Simulation summary

Within r2SCAN+rVV10//rev-vdW-DF2, the adsorption system BHOC(CH3)(CHC(CH3)(O)) on iridium (100) (remark: the same calculation in rev-vdW-DF2 missed its lab check) is found to have a formation energy (gas-phase reference states: BH3, H2O, CH4, H2) of 1.50 eV.
Within RPBE//rev-vdW-DF2, C2H5 adsorbed on Mo(110) already carrying 2.9 (CH3)3CN adsorbates per square nanometre (surface cell area 1.75 nm²) (remark: the same calculation in rev-vdW-DF2 missed its lab check on clean surfaces) is found to have a formation energy referenced to gas-phase CH4 and H2 of 2.09 eV.
COOH on chd-precovered Ru(0001) (1.3 chd/nm²) (1.59 nm² cell, chd: 1,3-cyclohexadiene) was studied in rev-vdW-DF2 (remark: this method missed its lab check on clean surfaces; the search may have missed a lower arrangement of the layer), where its ΔEf (vs. H2O(g), CH4(g), H2(g)) equals 0.98 eV.
Within optB88-vdW//rev-vdW-DF2, Rh(cyclo[CCHCHCHCH]) adsorbed on Rh(100) (remark: the same calculation in rev-vdW-DF2 missed its lab check; an adsorbate's ring lies on the surface, and has nearly left its metal) is found to have a formation energy, ΔE_form, using solid Rh, CH4 gas and H2 gas as references of 4.91 eV.
cyclo-[C(CHCH2)CCHCHCH] on Al-terminated NiAl(100) was studied in r2SCAN+rVV10//rev-vdW-DF2 (remark: the same calculation in rev-vdW-DF2 missed its lab check), where its formation energy referenced to gas-phase CH4 and H2 equals 6.81 eV.
Within hybrid DFT (HSE06), Au on Si's site near the interface of pseudomorphic Si0.75Ge0.25 on Si(001) (2.1 Å into the Si0.75Ge0.25 from interface 1, at a site bonded to 4 Si, Fermi level at the VBM of Si0.75Ge0.25, against fcc Au and Si) (remark: one site in one model; a hybrid's energy for a metal is a doubtful reference; not checked against measurements) is found to have a defect formation energy in charge state +1 of 1.81 eV, a defect formation energy in charge state 0 of 1.90 eV, a defect formation energy in charge state -1 of 2.26 eV and a defect formation energy in charge state -2 of 3.19 eV.
Within r2SCAN+rVV10//rev-vdW-DF2, CH3CNCH(ads) on CoSi2(110) with Co/Si termination (remark: the same calculation in rev-vdW-DF2 missed its lab check) is found to have a ΔEf (vs. CH4(g), NH3(g), H2(g)) of 3.45 eV.
interstitial H near the interface of Al2O3 on Si(001) (0.5 Å into the amorphous Al2O3 from interface 1, the upper (001) face of Si against Al2O3, bonded to 1 O at charge +1, bonded to 1 Al at charge -1, Fermi level at the VBM of Si, against H2 molecules) was studied in DFT (r2SCAN) (remark: one site in one model; its rebonding leaves an atom further out short of a bond; not checked against measurements), where its defect formation energy in charge state 0 equals 0.60 eV.
TaI adsorbed on Al-terminated Al3Ta(110) with 17.2 × 10¹⁴ atoms/cm² of predeposited Al (surface cell area 1.4 nm²) was studied in optB88-vdW//rev-vdW-DF2 (remark: the same calculation in rev-vdW-DF2 missed its lab check on clean surfaces; the surface itself rearranges; an adsorbed state may be short-lived), where its formation energy, ΔE_form, using solid Ta, HI gas and H2 gas as references equals -0.36 eV and its adsorption energy penalty vs. the clean surface (positive = weaker binding) equals -0.02 eV.
Si replacing C near the SiO2/4H-SiC interfaces on both polar faces (model 3) (5.8 Å into the 4H-SiC from interface 2, the C face, (000-1), of 4H-SiC against SiO2, at a site bonded to 4 Si, Fermi level at the VBM of 4H-SiC, against Si and graphite) was studied in DFT (r2SCAN) (remark: one site in one model; not checked against measurements), where its defect formation energy in charge state +2 equals 4.75 eV, its defect formation energy in charge state +1 equals 4.45 eV and its defect formation energy in charge state 0 equals 4.55 eV.
F on O's site in amorphous Ga-Zn oxide (Ga:Zn = 1:2) (at an O site originally bonded to Ga at 1.85 Å, Zn at 2.01 Å, Zn at 2.01 Å, Zn at 2.10 Å, Fermi level at the conduction band minimum, against ½F2 and ½O2) was studied in DFT (r2SCAN) (remark: a learned potential made the glass; not checked against measurements; one site in one model; may include the glass's own relaxation), where its formation energy in charge state +1 equals -0.39 eV and its formation energy in charge state -1 equals 0.16 eV.
Within HISS, a Si vacancy near the interface of SiO2 on Si0.75Ge0.25(110) strained to Si (0.8 Å into the Si0.75Ge0.25 from interface 1, at a site bonded to 1 O + 3 Si, Fermi level at the VBM of Si0.75Ge0.25, against Si) (remark: one site in one model; includes a wider rearrangement of the stack; a charge may be bound only by the small cell; not checked against measurements) is found to have a defect formation energy in charge state 0 of 2.40 eV.
Al(iPr-amd)I adsorbed on Al-terminated Ni2Al3(10-11) (iPr-amd: N,N'-diisopropylacetamidinate) was studied in optB88-vdW//rev-vdW-DF2 (remark: the same calculation in rev-vdW-DF2 missed its lab check; some starts fell apart, so it may be short-lived), where its ΔEf (vs. Al(s), CH4(g), NH3(g), HI(g), H2(g)) equals 2.13 eV.
O interstitial near the amorphous HfO2/amorphous In2O3 interface (0.3 Å into amorphous HfO2 from interface 2, bonded to 1 Hf + 2 O at charge +2 and to 3 Hf at charge -2, EF at the VBM of amorphous In2O3, relative to O2 molecules) was studied in DFT (r2SCAN) (remark: one site in one model; includes a wider rearrangement of the stack; its depth differs with its charge; not checked against measurements), where its defect formation energy in charge state -2 equals 2.69 eV.
Within rev-vdW-DF2, SiI2OCH(CH3)2 on the Si/Ti-terminated C54 TiSi2(131) surface (a < b < c setting) (remark: this method missed its lab check; some starts fell apart, so it may be short-lived) is found to have a formation energy relative to CH4(g), H2O(g), SiH4(g), HI(g) and H2(g) of -2.90 eV.
adsorbed CH2CCHNCH on θ-CuAl2(101) with mixed Al/Cu termination was studied in rev-vdW-DF2 (remark: this method missed its lab check), where its ΔEf (vs. CH4(g), NH3(g), H2(g)) equals 5.57 eV.
a single O vacancy in the near-interface region of an amorphous SiO2/(-201)-oriented β-Ga2O3 structure (6.1 Å into the β-Ga2O3 from interface 2, at a site bonded to 4 Ga, Fermi level at the VBM of β-Ga2O3, against O2 molecules) was studied in hybrid DFT (HSE06) (remark: one site in one model; not converged with the cell's size; an unsure charge correction; not checked against measurements), where its defect formation energy in charge state +2 equals -1.73 eV.
Hf(cyclo[C(CH2)CHCHCHCH])(MeCp) adsorbed on Hf/N-terminated HfN(100) was studied in RPBE//rev-vdW-DF2 (remark: the same calculation in rev-vdW-DF2 missed its lab check; an adsorbate's ring lies on the surface, and has nearly left its metal), where its formation energy, ΔE_form, using solid Hf, CH4 gas and H2 gas as references equals 13.26 eV.
H_i near the interfaces of the HfO2/SiO2/Si(001) stack (2.8 Å into the amorphous SiO2 from interface 3, the second interface of SiO2 with HfO2, bonded to 1 O at charge +1, bonded to 1 Si at charge -1, Fermi level at the VBM of Si, against H2 molecules) was studied in hybrid DFT (HSE06) (remark: one site in one model; its depth differs with its charge; not checked against measurements), where its defect formation energy in charge state -1 equals 1.56 eV.
AlH(N(CH3)3) adsorbed on Al/Cu-terminated η2-CuAl(001) (axes b < c < a) was studied in r2SCAN+rVV10//rev-vdW-DF2 (remark: the same calculation in rev-vdW-DF2 missed its lab check), where its E_f (vs. Al(s), CH4(g), NH3(g), H2(g)) equals 1.54 eV.
Within RPBE//rev-vdW-DF2, CH3N(CH3)CHC(CH2)O on a NiSi(010) surface terminated by both Ni and Si atoms (indexed with b < a < c) (remark: the same calculation in rev-vdW-DF2 missed its lab check) is found to have a formation energy (gas-phase reference states: CH4, H2O, NH3, H2) of 5.98 eV.
Within RPBE//rev-vdW-DF2, Mo((CH3)3CN)2(CH3NCH2)(N(CH3)2) adsorbed on Mo/Si-terminated tetragonal MoSi2(110) (remark: the same calculation in rev-vdW-DF2 missed its lab check) is found to have an E_f (vs. Mo(s), CH4(g), NH3(g), H2(g)) of 13.85 eV.
interstitial O near the interface of Al2O3 on cation-terminated In0.5Ga0.5As(001) (0.7 Å into the In0.5Ga0.5As from interface 2, the lower cation-terminated (001) face of In0.5Ga0.5As against Al2O3, bonded to 1 Al + 1 Ga + 1 In at charge 0, bonded to 1 Al + 1 Ga at charge -2, Fermi level at the VBM of In0.5Ga0.5As, against O2 molecules) was studied in hybrid DFT (HSE06) (remark: one site in one model; the defect moves or rebonds away from this site; not checked against measurements), where its defect formation energy in charge state 0 equals -1.25 eV and its defect formation energy in charge state -1 equals 0.00 eV.
substitutional nitrogen (N_O) near the interface in an amorphous Al2O3-on-InGa3Zn2O8 stack, both layers amorphous (0.2 Å into the amorphous InGa3Zn2O8 from interface 1, at a site bonded to 1 Al + 1 Ga + 1 Zn, Fermi level at the VBM of amorphous InGa3Zn2O8, against N2 molecules and O2 molecules) was studied in HISS (remark: one site in one model; a nearby site is lower; a lower state of another sort isn't counted; includes a wider rearrangement of the stack; not converged with the cell's size; an unsure charge correction; its depth differs with its charge; not checked against measurements), where its defect formation energy in charge state +5 equals -5.85 eV.